| Formula | Space group | System | Theory | Remark | Surface energy [J/m^2] |
|---|---|---|---|---|---|
| MgFe4Sn6(100) surface | I-42m, #121 | 9.8 Å slab | HISS | doubtful: it includes the strain energy of another functional's geometry | 0.73 |
| Ir4Rh(110) surface | I4/m, #87 | 4.3 Å slab | PET-OMAD-S (machine-learned potential) | - | 3.45 |
| TiIrAl2(100) surface | I-4m2, #119 | 7.8 Å slab | r²SCAN | - | 1.91 |
| Pt5PdCu4(110) surface | P4/mmm, #123 | 7.7 Å slab | r²SCAN | - | 1.95 |
| RbLiGeF6 | P312 | (11-20) surface, 10.4 Å film | GGA-PBEsol | - | 0.60 |
| ZrIr(001) surface | Cmcm, #63 | 8.6 Å slab | HISS | doubtful: it includes the strain energy of another functional's geometry | 2.42 |
| PtSn4-type IrSn4(010) surface | - | 11.5 Å slab | r²SCAN+SOC | doubtful: it includes the strain energy of another functional's geometry | 0.68 |
| Pt3Sn(0001) surface | P6_3/mmc, #194 | 6.9 Å slab | r²SCAN+D3(BJ)+SOC | - | 1.65 |
| TiRuPtAl(110) surface | P4mm, #99 | 11.1 Å slab | HSE | doubtful: it includes the strain energy of another functional's geometry | 1.71 |
| MgZrTiO5(001) surface | C2/m, #12 | 10.2 Å slab | rigid-ion Morse (force field) | - | 2.48 |
| SrNi2Ga2 | Fddd | (001) surface, 9.4 Å film | r²SCAN+rVV10 | - | 1.65 |
| Li2ZrO3(100) surface | Cmmm, #65 | 6.3 Å slab | GGA-PBEsol | - | 1.11 |
| Co3Al4(11-20) surface | R3m, #160 | 6.8 Å slab | MEAM (force field) | - | 1.55 |
| Sr3Au2Ge2 | C2/m | (001) surface, 7.2 Å film | r²SCAN | - | 0.81 |
| Ga3Al2P5(100) surface | Imm2, #44 | 7.7 Å slab | r²SCAN | - | 0.96 |
| Zr2TaGe6(001) surface | C222, #21 | 13.9 Å slab | r²SCAN+rVV10 | - | 1.81 |